Simulation summary

[HSEsol] Hf2S3Se in P-3m1, 2D form, 2 layers: IP = 6.68 eV
[HISS+SOC] ReSeTe in F-43m, (110) surface, 9.0 Å film: IP = 5.18 eV
[HSE06] (10-10) AuCs3O surface in P63/mmc, 13.4 Å film: IP = 3.56 eV
[r2SCAN+D3(BJ)-ATM] (100) CaK2Br4 surface in C2/m, 12.2 Å film: IP = 6.42 eV
[PBEsol] (100) In2ScYN4 surface in I-4m2, 11.8 Å film: IP = 4.02 eV
[HSE06] (100) Cu2TlCsCl4 surface in I222, 7.4 Å film: IP = 6.94 eV
[PBEsol] (0001) Mo3CsS3 surface in P63/m, 4.4 Å film: IP = 4.13 eV
[r2SCAN] (100) Ag2S3 surface in Fdd2, 12.0 Å film: IP = 5.63 eV
[N12-SX] (110) ZnCdS2 surface in Pmn21, 3.4 Å film: IP = 6.37 eV
[r2SCAN] (010) GaSc4N5 surface in Immm, 4.5 Å film: IP = 3.86 eV
[r2SCAN] HgCa2I4 in R-3m, 2D form, 1 layer: IP = 6.29 eV
[PBEsol] (111) cubic K2GeF6 surface, 14.2 Å film: IP = 8.22 eV